Simulation summary

amorphous Sb18Ge15Se67; r²SCAN+rVV10 (remark: a learned potential made the glass; this method failed its lab check; its conductivities tend to be low); Allen–Feldman κ at 600 K 0.145 W/m·K
Ga2O3-In2O3-GeO2-SnO2 glass (molar ratio 32:24.2:23.4:20.3); r²SCAN+rVV10 (remark: a learned potential made the glass; this method failed its lab check; its conductivities tend to be low); Allen–Feldman κ at 100 K 0.441 W/m·K; Allen–Feldman κ at 150 K 0.584 W/m·K; Allen–Feldman κ at 200 K 0.680 W/m·K; Allen–Feldman κ at 250 K 0.748 W/m·K; Allen–Feldman κ at 400 K 0.853 W/m·K; Allen–Feldman κ at 500 K 0.885 W/m·K
Se59Ge25Sb16 glass; r²SCAN+rVV10 (remark: a learned potential made the glass; this method failed its lab check; its conductivities tend to be low); Allen–Feldman κ at 600 K 0.160 W/m·K
Ge36Sb34Te30 glass; r²SCAN+rVV10 (remark: a learned potential made the glass; this method failed its lab check; its conductivities tend to be low); Allen–Feldman κ at 600 K 0.171 W/m·K
HfO2-Al2O3-SiO2 glass (molar ratio 62.1:24.2:13.7); r²SCAN+rVV10 (remark: a learned potential made the glass; this method failed its lab check; its conductivities tend to be low); Allen–Feldman κ at 100 K 0.361 W/m·K; Allen–Feldman κ at 150 K 0.522 W/m·K; Allen–Feldman κ at 200 K 0.649 W/m·K; Allen–Feldman κ at 250 K 0.745 W/m·K; Allen–Feldman κ at 400 K 0.910 W/m·K; Allen–Feldman κ at 500 K 0.963 W/m·K
ZnO-Ga2O3-SnO2 glass (molar ratio 64.4:14.9:20.7); r²SCAN+rVV10 (remark: a learned potential made the glass; this method failed its lab check; its conductivities tend to be low); Allen–Feldman κ at 100 K 0.473 W/m·K; Allen–Feldman κ at 150 K 0.622 W/m·K; Allen–Feldman κ at 200 K 0.721 W/m·K; Allen–Feldman κ at 250 K 0.789 W/m·K; Allen–Feldman κ at 400 K 0.893 W/m·K; Allen–Feldman κ at 500 K 0.924 W/m·K
Nb2O5-Al2O3-TiO2-GeO2 glass (molar ratio 23.9:21:29:26.1); r²SCAN+rVV10 (remark: a learned potential made the glass; this method failed its lab check; its conductivities tend to be low); Allen–Feldman κ at 100 K 0.437 W/m·K; Allen–Feldman κ at 150 K 0.617 W/m·K; Allen–Feldman κ at 200 K 0.747 W/m·K; Allen–Feldman κ at 250 K 0.842 W/m·K; Allen–Feldman κ at 400 K 1.00 W/m·K; Allen–Feldman κ at 500 K 1.06 W/m·K
Al2O3-La2O3-SiO2 glass (molar ratio 47:27:26.1); r²SCAN+rVV10 (remark: a learned potential made the glass; this method failed its lab check; its conductivities tend to be low); Allen–Feldman κ at 600 K 0.963 W/m·K
amorphous Si76H24 at 2.041 g/cm³; r²SCAN+rVV10 (remark: a learned potential made the glass; this method failed its lab check; its conductivities tend to be low); Allen–Feldman κ at 100 K 0.346 W/m·K; Allen–Feldman κ at 150 K 0.445 W/m·K; Allen–Feldman κ at 200 K 0.502 W/m·K; Allen–Feldman κ at 250 K 0.538 W/m·K; Allen–Feldman κ at 400 K 0.586 W/m·K; Allen–Feldman κ at 500 K 0.599 W/m·K
Si0.9Al0.1O1.42N0.35 glass; r²SCAN+rVV10 (remark: a learned potential made the glass; this method failed its lab check; its conductivities tend to be low); Allen–Feldman κ at 600 K 1.26 W/m·K
ZnO-GeO2-WO3 glass (molar ratio 65:25:10); r²SCAN+rVV10 (remark: a learned potential made the glass; this method failed its lab check; its conductivities tend to be low); Allen–Feldman κ at 600 K 0.719 W/m·K
Se49S29As22 glass; r²SCAN+rVV10 (remark: a learned potential made the glass; this method failed its lab check; its conductivities tend to be low); Allen–Feldman κ at 600 K 0.135 W/m·K
In2O3-ZnO glass (35.1 mol% In2O3, balance ZnO); r²SCAN+rVV10 (remark: a learned potential made the glass; this method failed its lab check; its conductivities tend to be low); Allen–Feldman κ at 100 K 0.465 W/m·K; Allen–Feldman κ at 150 K 0.600 W/m·K; Allen–Feldman κ at 200 K 0.691 W/m·K; Allen–Feldman κ at 250 K 0.752 W/m·K; Allen–Feldman κ at 400 K 0.842 W/m·K; Allen–Feldman κ at 500 K 0.868 W/m·K
Al0.72Si0.28O0.82N0.55 glass; r²SCAN+rVV10 (remark: a learned potential made the glass; this method failed its lab check; its conductivities tend to be low); Allen–Feldman κ at 600 K 1.76 W/m·K
Se37Si34Te29 glass; r²SCAN+rVV10 (remark: a learned potential made the glass; this method failed its lab check; its conductivities tend to be low); Allen–Feldman κ at 100 K 0.118 W/m·K; Allen–Feldman κ at 150 K 0.129 W/m·K; Allen–Feldman κ at 200 K 0.135 W/m·K; Allen–Feldman κ at 250 K 0.138 W/m·K; Allen–Feldman κ at 400 K 0.143 W/m·K; Allen–Feldman κ at 500 K 0.145 W/m·K
SiO2-Na2O glass (molar ratio 85.7:14.3); r²SCAN+rVV10 (remark: a learned potential made the glass; this method failed its lab check; its conductivities tend to be low); Allen–Feldman κ at 600 K 1.06 W/m·K
TiO2-GeO2-ZrO2 glass (molar ratio 62:27:11); r²SCAN+rVV10 (remark: a learned potential made the glass; this method failed its lab check; its conductivities tend to be low); Allen–Feldman κ at 600 K 1.25 W/m·K
SiO2-La2O3-TeO2 glass (molar ratio 38.7:7.5:53.8); r²SCAN+rVV10 (remark: a learned potential made the glass; this method failed its lab check; its conductivities tend to be low); Allen–Feldman κ at 600 K 0.597 W/m·K
S76Sb24 glass; r²SCAN+rVV10 (remark: a learned potential made the glass; this method failed its lab check; its conductivities tend to be low); Allen–Feldman κ at 100 K 0.150 W/m·K; Allen–Feldman κ at 150 K 0.163 W/m·K; Allen–Feldman κ at 200 K 0.170 W/m·K; Allen–Feldman κ at 250 K 0.173 W/m·K; Allen–Feldman κ at 400 K 0.177 W/m·K; Allen–Feldman κ at 500 K 0.178 W/m·K
Ge48Te29Se23 glass; r²SCAN+rVV10 (remark: a learned potential made the glass; this method failed its lab check; its conductivities tend to be low); Allen–Feldman κ at 600 K 0.185 W/m·K
Ga2O3-In2O3-ZnO glass (40.2 mol% In2O3 and 13.1 mol% ZnO, balance Ga2O3); r²SCAN+rVV10 (remark: a learned potential made the glass; this method failed its lab check; its conductivities tend to be low); Allen–Feldman κ at 600 K 0.888 W/m·K
SiO2-La2O3-ZrO2 glass (molar ratio 67.5:25:7.5); r²SCAN+rVV10 (remark: a learned potential made the glass; this method failed its lab check; its conductivities tend to be low); Allen–Feldman κ at 600 K 0.737 W/m·K
Te57S27Sb16 glass; r²SCAN+rVV10 (remark: a learned potential made the glass; this method failed its lab check; its conductivities tend to be low); Allen–Feldman κ at 600 K 0.141 W/m·K
amorphous Ti67Ta28Pb5 oxide; r²SCAN+rVV10 (remark: a learned potential made the glass; this method failed its lab check; its conductivities tend to be low); Allen–Feldman κ at 600 K 1.07 W/m·K